| Compound | Case | Method | Remark | Difference in gas-referenced transition-state energy between the covered and clean surfaces (covered − clean) [eV] |
|---|---|---|---|---|
| reaction Ru(cymene)(tmm)* → Ru(CH2C(CH)CH2)(cymene)* + H* on Ru(0001) precovered with 5.0 O per nm² | 1.59 nm² cell, cymene: p-cymene, tmm: trimethylenemethane | rev-vdW-DF2 | this method missed its lab check on clean surfaces' barriers; the barrier may be too low, as DFT didn't follow the whole path; the clean surface's value is doubtful | 0.31 |
| reaction Ir(EtCp)(cod)* → Ir(cod)* + (EtCp)* on Ir(211) precovered with 5.5 H per nm² | 1.82 nm² cell, cod: 1,5-cyclooctadiene | RPBE//rev-vdW-DF2 | the barrier may be far too high, as the path may not begin at the reactant's lowest pose; the clean surface was searched harder than the layer; DFT didn't follow the whole path; it binds differently on the clean surface | 1.91 |
| reaction AlH3(N(CH3)3)* → AlH2(N(CH3)3)* + H* on Al/Rh-terminated RhAl(110) precovered with 11.9 F per nm² | 1.01 nm² cell | rev-vdW-DF2 | this method missed its lab check on clean surfaces' barriers; the layer has a lower arrangement that the search missed; the saddle has no imaginary mode on a rigid slab; the surface itself rearranges; counts from the reactant's rearranged layer; may include a further rebuilding of the surface; the saddle is mainly another motion than the bond's breaking; the clean surface's value is doubtful | -0.91 |
| the reaction TaBr5* → TaBr4* + Br* on Al-terminated Al3Ta(110) precovered with 5.0 C2H5 per nm² | 1.4 nm² cell | rev-vdW-DF2 | this method missed its lab check on clean surfaces' barriers; the layer rearranges into a higher form than its reference, and a lower one may exist; it binds differently on the clean surface | 2.39 |